With HSE, we obtain for tetragonal VWO4 (110) (space group I4_1md, tetragonal) (4.7 Å film) an ionization energy of 5.99 eV.